Compound, Symmetry, Theory, Remark, Result
triclinic NbNi2O5, P-1, HSE06 hybrid DFT, -, largest atomic moment 1.70 μB; magnetisation 0.00 T; lead of parallel spins over the best other order -1 meV per magnetic atom
orthorhombic Fe2KSb2, Cmmm, r2SCAN meta-GGA, -, largest atomic moment 3.05 μB; magnetisation 0.00 T; size of the spin polarisation at Fermi level 0.00 %; lead of parallel spins over the best other order -145 meV per magnetic atom
monoclinic LiMn6O12, P2/m, HSE06 hybrid DFT, the magnetic order is undecided, largest atomic moment 3.24 μB; magnetisation 0.47 T
Co8AlSi4, R-3m, DFT (PBEsol), -, largest atomic moment 1.45 μB; magnetisation 0.53 T; size of the spin polarisation at Fermi level 35 %; lead of parallel spins over the best other order 5 meV per magnetic atom